First-principles data

GGA-PBEsol predicts that Mg$_3$BeH$_4$F$_4$ [No. 5] has a maximum zone-centre vibrational frequency of the computational cell of 1877 1/cm.

GGA-PBEsol predicts that Na$_5$Li$_3$O$_4$ [No. 215] has a maximum zone-centre vibrational frequency of the computational cell of 435.7 1/cm.

HSE gives Cd$_5$ZnSe$_3$STe$_2$ [No. 8] a maximum zone-centre vibrational frequency of the computational cell of 258.6 1/cm and a mixing energy relative to Cd$_5$ZnSe$_4$Te$_2$ and Cd$_5$ZnS$_4$Te$_2$ in the Cm structure of 1.239 meV atom⁻¹.

r²SCAN gives In$_3$GaAs$_4$ [No. 38] a maximum zone-centre vibrational frequency of the computational cell of 246.8 1/cm and a mixing energy relative to InAs and GaAs in the P42/mnm structure of 18.15 meV atom⁻¹.

GGA-PBEsol gives SbSO3F [P21/m] a maximum zone-centre vibrational frequency of the computational cell of 955.2 1/cm.

PET-OMat-S (machine-learned potential) gives Zr2Pd [C2/m] a maximum zone-centre vibrational frequency of the computational cell of 212.5 1/cm.

HSE predicts that Zn$_4$SnSiO$_8$ [No. 82] has a maximum zone-centre vibrational frequency of the computational cell of 867.4 1/cm.

HSE gives BaFeSO [No. 11] a maximum zone-centre vibrational frequency of the computational cell of 693.2 1/cm and a maximum local spin moment of 3.312 μB.

HSE gives Al$_4$PAs$_2$Sb [No. 82] a maximum zone-centre vibrational frequency of the computational cell of 397.6 1/cm.

rVV10 gives YBiSe$_2$F$_2$ [No. 6] a maximum zone-centre vibrational frequency of the computational cell of 359.4 1/cm and a mixing energy relative to BiSeF and YSeF in the P3m1 structure of -15.01 meV atom⁻¹.

HSE predicts that Li$_3$AgGe$_2$O$_6$ [No. 4] has a maximum zone-centre vibrational frequency of the computational cell of 836.7 1/cm.

HSE06+D3(BJ) gives Hg$_4$Br$_3$Cl$_3$I$_2$ [No. 42] a maximum zone-centre vibrational frequency of the computational cell of 240.2 1/cm.